{"formula": "La2Ir4GeAs3", "sg": "P-4m2", "xc": "DFT-r2SCAN", "modulus of the germanium nuclear quadrupole coupling e²Qq/h [MHz]": 33.1, "highest Ge NQR frequency [MHz]": 5.52}
{"formula": "cubic cesium thallium tungsten fluoride Cs2TlWF6", "sg": "Fm-3m, cubic", "xc": "r2SCAN+U", "hole effective density of states (Nv) at room temperature [cm⁻³]": 2.9e+21, "energy separation to the next valence band of the same spin [eV]": 0.00, "magnitude of the VBM offset between spin channels [eV]": 2.12}
{"formula": "monoclinic intermetallic Ca4Pd4Sn3", "sg": "C2/c, monoclinic", "xc": "DFT-r2SCAN", "Drude plasma frequency [eV]": 2.65, "root mean square (RMS) electron velocity on the Fermi surface [×10⁵ m/s]": 4.04, "resistivity–mean free path product (ρλ) [×10⁻¹⁶ Ω m²]": 30.7, "min. plasma freq. [eV]": 2.31, "maximum plasma frequency [eV]": 3.05, "ρ × λ (best axis) [×10⁻¹⁶ Ω m²]": 23.4}
{"formula": "AgGa2Al3", "sg": "C2/m", "xc": "DFT-r2SCAN", "Drude plasma frequency [eV]": 8.43, "root mean square (RMS) electron velocity on the Fermi surface [×10⁵ m/s]": 11.3, "resistivity–mean free path product (ρλ) [×10⁻¹⁶ Ω m²]": 8.41, "min. plasma freq. [eV]": 7.90, "maximum plasma frequency [eV]": 8.76, "ρ × λ (best axis) [×10⁻¹⁶ Ω m²]": 8.03}
{"formula": "Sc2Zr", "sg": "C2/m", "xc": "DFT-r2SCAN", "electron occupation of the 3d subshell per scandium atom": 1.8, "centre of gravity of the occupied Sc 3d states with respect to the Fermi energy [eV]": -0.94, "electron occupation of the 4d subshell per zirconium atom": 3.2, "centre of gravity of the occupied Zr 4d states with respect to the Fermi energy [eV]": -1.17}
{"formula": "orthorhombic bismuth scandium ruthenium oxide BiSc2RuO8", "sg": "Cmmm, orthorhombic", "xc": "DFT-r2SCAN", "modulus of rigidity [GPa]": 79.1, "elastic modulus [GPa]": 207, "ν": 0.31, "ρ_calc [g/cm³]": 6.01, "modulus of hydrostatic compression [GPa]": 175, "elastic anisotropy index Aᵁ": 2.0}
{"formula": "MgTlSb", "sg": "Pnma", "xc": "r2SCAN+rVV10", "average volume per atom [A^3/atom]": 28}
{"formula": "rhombohedral cesium silver lead chloride CsAg4Pb3Cl12", "sg": "R32, rhombohedral", "xc": "r2SCAN+rVV10", "calculated E_g [eV]": 0.0}
{"formula": "rhombohedral FeCrP2O8", "sg": "R3, rhombohedral", "xc": "r2SCAN+U", "valence band edge splitting ΔE_v between spin channels [eV]": 0.61, "opposite-spin CBM relative to the overall CBM [eV]": 0.07}
{"formula": "MgPd4In", "sg": "Cmmm", "xc": "DFT-r2SCAN", "imaginary part of the interband dielectric function at 3 eV": 8.4, "imaginary part of the interband dielectric function at 5 eV": 5.4}
{"formula": "tetragonal intermetallic Ca5MgAg4", "sg": "P4/mmm, tetragonal", "xc": "DFT-r2SCAN", "average Bader charge of Ca [e]": 1.31, "average Bader charge of Mg [e]": -0.94, "average Bader charge of Ag [e]": -1.40}
{"formula": "tetragonal intermetallic EuPb", "sg": "P4/mmm, tetragonal", "xc": "DFT-r2SCAN", "enthalpy of formation [eV per atom]": -0.7}